Ti2Pt3S4Se6 (P3m1, No. 156) / LDA / mean density of states in a window of roughly ±0.4 eV centred on E_F: 0.351 states/eV per atom
Zr2TiV6Mn3 (Immm, No. 71), under uniaxial strain of +1% in the [001] direction, other dimensions fixed / r²SCAN / mean density of states in a window of roughly ±0.4 eV centred on E_F: 1.008 states/eV per atom / strain energy E_s: 1.387 meV atom⁻¹ / uniaxial stress σ (positive in tension): 2.928 GPa
MgNi2O5 (Cmcm, No. 63), NM calculation / GGA-PBEsol / mean density of states in a window of roughly ±0.4 eV centred on E_F: 0.734 states/eV per atom / total energy minus that of the run with ferromagnetic starting moments: 9.57 meV per Ni atom
Sn5Ge10C (P3m1, No. 156) / r²SCAN / mean density of states in a window of roughly ±0.4 eV centred on E_F: 0.134 states/eV per atom
MgLaPtIn3 (Pmma, No. 51), -1.5% biaxial strain parallel to (001) / rMS-RPBEl / mean density of states in a window of roughly ±0.4 eV centred on E_F: 0.349 states/eV per atom
Nb6Fe7 (R-3m), at 8 GPa / HISS / mean density of states in a window of roughly ±0.4 eV centred on E_F: 0.536 states/eV per atom / DOS spin polarization near E_F: 30.38 % / maximum spin magnetic moment on a single atom: 2.929 μB
TaIr3 (Pmmn, No. 59) / HSE06 / mean density of states in a window of roughly ±0.4 eV centred on E_F: 0.426 states/eV per atom / VRH shear modulus G: 207.1 GPa / aggregate Young's modulus Y (VRH): 521.1 GPa / ω_max(Γ) of the simulation cell: 197.0 cm-1 / ν (Hill average): 0.258 / polycrystalline longitudinal elastic wave velocity v_l: 5.449 km s⁻¹
NiO (Fm-3m) / LDA (remark: doubtful) / mean density of states in a window of roughly ±0.4 eV centred on E_F: 1.037 states/eV per atom / maximum spin magnetic moment on a single atom: 0.221 μB [observed: ordered moment = 2 μB (for Ni, bulk)]
Fe5Co2Ni5 (C2/m, No. 12), shear strain of +1.12% between the [010] and [001] directions / HSEsol / mean density of states in a window of roughly ±0.4 eV centred on E_F: 0.308 states/eV per atom / DOS spin polarization near E_F: -33.97 % / maximum spin magnetic moment on a single atom: 3.311 μB
Sc8AsPBi6 (Immm, No. 71), -0.5% biaxial strain parallel to (100) / LDA / mean density of states in a window of roughly ±0.4 eV centred on E_F: 0.277 states/eV per atom
Ba5Ga5Sn (P-6m2, No. 187), ε_biax = +3.6% in the (0001) plane, all other strains zero / r2SCAN+D3(BJ) / mean density of states in a window of roughly ±0.4 eV centred on E_F: 0.373 states/eV per atom / strain energy E_s: 17.22 meV atom⁻¹ / mean in-plane normal stress in the tension-positive convention: 1.873 GPa
Sr2Cu2O5 (Pbam, No. 55), uniaxial strain ε = -3% along [001] / r2SCAN+D3(BJ) / mean density of states in a window of roughly ±0.4 eV centred on E_F: 0.314 states/eV per atom / strain energy E_s: 6.167 meV atom⁻¹ / uniaxial stress σ (positive in tension): -5.798 GPa